Task: estimate the PET-OMAD-S (machine-learned potential) result for CoFeY2Ge4 in #5 ((001) in-plane biaxial strain of +2.25%).
Answer: volume 17.5 Å³/atom

Q: What does DFT (r2SCAN) give for Sr3AsClBr2 in #123?
A: The formation energy is -2.24 eV/atom.

Task: estimate the hybrid DFT (HSE06) result for Fe17La2 in #166 (remark: doubtful: it includes the strain energy of another functional's geometry).
Answer: formation energy 0.22 eV/atom

Q: What does DFT (r2SCAN) give for beta-Nb2C in P-31m (-1% uniaxial strain along [11-20])?
A: The density of states within about 0.2 eV of the Fermi level is 0.404 states/eV per atom, the energy relative to the unstrained cell is 1.493 meV/atom and the uniaxial stress, positive in tension is -3.216 GPa.